DFT results

Sr7Mg5Si8O28 [P1] | DFT-HSE06 | theoretical band gap: 6.1 eV
KCa<sub>2</sub>PdSbO<sub>6</sub> [C2/c, No. 15] | r2SCAN+rVV10 | magnetic moment: 0.0 μB/atom